Calculated properties

Q: What does DFT (r2SCAN) give for S replacing N in β-Si3N4 (space group P63/m) (on the N site with 3 Si neighbours at a mean 1.74 Å, net spin 1 μB at charge -2 and 0 μB at charge -3, in a metastable form at charge -3) (remark: it has rearranged away from the named sites; one charge is never the lowest (negative U); such barriers missed their lab check, and real ones can be far lower)?
A: The classical activation energy for electron capture at charge -2, from the CC diagram is 0.00 eV, the Marcus activation energy for electron capture by the defect in charge state -2 is 0.00 eV and the activation barrier for capture of a hole at charge -3, Marcus model is 2.11 eV.

Q: What does r²SCAN+rVV10 give for the etch step (*O)SnF3 + HF(g) + H2O(g) → *OH + H2O(g) + SnF4(g) (HF breaking the last Sn-O back bond, with H2O as the proton's relay; once the site has reacted with 2 HF; Sn in place of the reacting Si atom; the site also has a dative bond to *OH) on α-cristobalite SiO2(101) with 4.9 single silanols per nm² (1.63 nm² cell) (remark: not checked against measurements; other bonds change too)?
A: The net energy change from isolated reactants to isolated products is 1.21 eV and the reaction energy from separated reactants to adsorbed products is -1.26 eV.

Q: What does transition-state theory on rev-vdW-DF2//r²SCAN+rVV10 (no better than guessing on published processes) give for the initial uptake of PCl3 with no inhibitor on bare Si0.5Ge0.5(100), with buckled dimers (p(2×2)) versus amorphous SiO2 with 4.1 OH per nm² (precursor at 10 Pa) (remark: this method missed its lab check on sticking probabilities; first steps on ideal surfaces, not a film's selectivity; one patch of a glass that a learned potential made; the slab has a lower form; this approach missed its lab check on selectivity; uptake on bare SiGe may be too high)?
A: The log10 of the uptake rate on bare SiGe over that on SiO2 (400 °C) is 9.8 and the log10 of the uptake rate on bare SiGe over that on SiO2 (500 °C) is 8.2.

Task: estimate the ωB97M-V//ωB97X-D3(BJ) result for gaseous Mo(dmae)2⁺ (quartet, cation of: bis(2-dimethylaminoethoxo)molybdenum) (remark: the doublet is spin-contaminated, so the true gap may differ much).
Answer: electronic spin-state splitting E_doublet − E_quartet 0.51 eV

Q: What does r²SCAN+rVV10 give for the etch step (*Si)2(*SiF)SiF + H2O(g) → (*Si)2SiF(OH) + *SiHF (H2O breaking the Si-Si dimer bond) on Si(100)-2×1 with the dangling bond of every dimer atom saturated by one F (1.18 nm² cell)?
A: The μ⊥(TS) − μ⊥(initial surface) per cell, positive toward the vacuum is 0.57 e Å, the net charge on the reacting O atom at the transition state from Hirshfeld population analysis is -0.12 e, the net charge on the reacting H atom at the transition state from Hirshfeld population analysis is 0.13 e and the change in outward dipole moment per cell from the initial surface to the adsorbed products is 0.34 e Å.

Q: What does r²SCAN+rVV10 give for a cluster of 3 Pd atoms on graphene (lowest form found, unreacted with the surface) (remark: this method missed its lab check)?
A: The cluster binding energy per atom vs. separated adatoms on the surface (positive = bound) is 0.49 eV, the adatom detachment energy (one atom, final state an isolated adatom) is 0.87 eV and the cohesive energy per atom of the adsorbed cluster, including its bonding to the surface, vs. free atoms (positive = bound) is 2.00 eV.

Q: What does HISS give for an oxygen divacancy in ZnGaInO4 (space group P2/m) (with its cations ordered, on the O site with 2 Ga + 2 Zn neighbours at a mean 1.99 Å and the O site with 2 Ga + 2 Zn neighbours at a mean 1.99 Å, net spin 1 μB at charge +1 and 0 μB at charge 0, in a metastable form at charge +1) (remark: one charge is never the lowest (negative U); such values missed their lab check)?
A: The vertical optical ionization energy, electron to the conduction band, initial charge state 0 is 2.27 eV and the vertical PL energy, valence band hole captured by the defect at q = 0 is 1.77 eV.

Task: estimate the RPBE result for antisite Al on the Ni sublattice in beta-AlNi (remark: not checked against measurements).
Answer: relaxation volume ΔV_rel 6.9 Å³, rate of change of formation energy with (001) in-plane biaxial tensile strain -45 meV/% and formation energy change per unit tensile strain under [100] uniaxial stress -13 meV/%

Task: estimate the HISS result for an O vacancy near the interface of Al2O3 on 4H-SiC(0001) (2.9 Å into the amorphous Al2O3 from interface 1, the Si face, (0001), of 4H-SiC against Al2O3, at a site bonded to 3 Al) (remark: one site in one model; includes a wider rearrangement of the stack; not converged with the cell's size; a lower structure may be missing; the same calculation in HSE06 missed its lab check).
Answer: position of the +2/0 charge transition level relative to the valence-band maximum of 4H-SiC 2.27 eV

Q: What does rev-vdW-DF2 give for surface decomposition of NH2* to NH* + H* on the Si termination of Mo3Si(110) (remark: not checked against measurements)?
A: The ΔEr (each adsorbed species calculated separately) is 0.40 eV.

Task: estimate the hybrid DFT (HSE06) result for an interstitial O2 molecule in amorphous In2O3 (at a site beside a void where it rests at charge 0 as a triplet O2 molecule, with O bonded to In at 2.62 Å, In at 2.64 Å, and O bonded to no metal, Fermi level at the conduction band minimum, against O2 gas) (remark: a learned potential made the glass; not checked against measurements, and a related check on crystals missed; without dispersion; one site in one model).
Answer: formation energy at charge 0 1.43 eV, formation energy at charge -1 1.00 eV and formation energy at charge -2 1.03 eV

Q: What does PBE0-D3(BJ)//ωB97X-D3(BJ) give for the gas-phase abstraction pathway from Al(CH3)2Cl + SiCl3 to Al(CH3)2 + SiCl4?
A: The H(products) − H(reactants) at 298 K is 56.6 kJ mol⁻¹.

Task: estimate the r²SCAN+rVV10 result for 2H-MoS2 (space group P63/mmc) with P replacing 1% of the S atoms (3.7×10²⁰ cm⁻³) (bulk layered crystal, periodic array of neutral dopants, at the undoped r2SCAN+rVV10 lattice, site symmetry 3m) (remark: not checked against measurements).
Answer: mean radius R1 of the first coordination shell of P 2.432 Å, magnitude of the P off-centring from the lattice site 0.05 Å and mean NN distance dNN of the replaced atom (undoped host) 2.405 Å

Task: estimate the ωB97M-V//ωB97X-D3(BJ) result for the gas-phase reaction MoO(NH2)2⁻ → MoO(NH2) + NH2⁻ (remark: not checked against measurements).
Answer: dissociation energy D_0 3.94 eV

Task: estimate the rev-vdW-DF2 result for an ordered monolayer of the thiol C12H10S (R-SH → RS* + ½ H2, R = biphenyl-4-yl) on bare Ag(111) substrate (remark: not checked against measurements; without the metal adatoms that real thiolates bind; a small difference, which magnifies errors).
Answer: ΔE per added molecule (3.47 → 3.97 molecules/nm², ΔE < 0 favorable) -1.1 eV and ΔE per added molecule (3.97 → 4.63 molecules/nm², ΔE < 0 favorable) -1.1 eV

Task: estimate the hybrid DFT (HSE06) result for tetragonal P42/nmc ZrO2 with Gd substituting 6.25% of the cation sites and charge-compensating vacancies on 1.56% of the O sites (stress-free, one quasi-random Zr30Gd2O63 cell) (remark: not checked against measurements).
Answer: shortest axis of the pseudocubic unit cell 5.096 Å, intermediate-length cell edge in the pseudocubic setting 5.104 Å and longest pseudocubic lattice constant 5.187 Å

Q: What does rev-vdW-DF2 give for the (111) surface of AlIr (space group Pm-3m) (outer planes as cut: Ir/Al/Ir/Al at depths of 0.0/0.9/1.7/2.6 Å) (remark: not checked against measurements)?
A: The surface energy σ (at mid-range chemical potentials) is 2.97 J/m2, the surface energy σ (Al-poor limit) is 2.59 J/m2 and the surface energy σ (Al-rich limit) is 3.35 J/m2.

Task: estimate the r²SCAN-D4//PBE0-D3(BJ) result for the gas-phase reaction AlEtCl2 → AlEtCl + Cl (remark: not checked against measurements).
Answer: bond-breaking enthalpy at 298 K 488.0 kJ mol⁻¹

Q: What does ωB97X-D3(BJ) give for the ligand redistribution SiF4(g) + SiH2Cl2(g) → SiClF3(g) + SiH2ClF(g)?
A: The activation entropy at 298 K and 1 bar relative to the separated reactants on the singlet surface is -154.9 J/(mol K) and the ZPVE term in the enthalpy barrier for the singlet channel with respect to infinitely separated reactants is 2.4 kJ mol⁻¹.

Task: estimate the transition-state theory on CCSD(T)//PBE0-D3(BJ) result for the gas-phase reaction ZrCl3(OtBu) → ZrCl3(OH) + Me2C=CH2 (remark: not checked against measurements).
Answer: log10 of the HPL rate constant k∞ in s⁻¹ at 200 °C -9.0, log10 of the HPL rate constant k∞ in s⁻¹ at 300 °C -5.0 and log10 of the HPL rate constant k∞ in s⁻¹ at 400 °C -2.1

Task: estimate the DFT (r2SCAN) result for a Zn atom (bonded to 4 O at 1.95 to 2.05 Å) in amorphous In-Zn oxide (In:Zn = 1:5) (defect-free, quenched sample 2) (remark: such values missed their lab check; a learned potential made the glass).
Answer: ⁶⁷Zn NQCC (C_Q) 21.7 MHz and EFG asymmetry parameter η 0.40

Task: estimate the PBEsol on HSE06 geometries result for the model's 11 O atoms bonded to two Zr and one Si in the amorphous SiO2 in a stack of bilayer of a-ZrO2 on top of a-SiO2 (remark: atoms' shifts narrowly missed their lab check; one small model of the interface; includes this model's interface dipole).
Answer: ⟨ΔEB⟩ of O 1s (initial state, zero at the mean line inside the amorphous ZrO2) 0.17 eV, min ΔEB(O 1s, initial state) relative to the amorphous ZrO2 interior mean -0.05 eV and highest initial-state O 1s CLS from the average line in the interior of the amorphous ZrO2 0.59 eV

Task: estimate the ωB97M-V//ωB97X-D3(BJ) result for gaseous AsH(NEtMe) (name: (ethylmethylamido)hydridoarsenic) (remark: not checked against measurements).
Answer: adiabatic electron affinity 0.94 eV

Task: estimate the r²SCAN+rVV10 result for the reaction MoCl5 → MoCl4* + Cl* at a full inhibitor layer of (dimethylamino)trimethylsilane (bound by SiMe3(NMe2) → SiC5H14N* + ½ H2; 2.0 per nm²), less one molecule per cell, on clean cobalt (0001) surface (1.47 nm² cell).
Answer: transition-state Bader charge of the reacting Co atom 0.13 e, transition-state Bader charge of the reacting Mo atom 1.35 e and transition-state Bader charge of the reacting Cl atom -0.60 e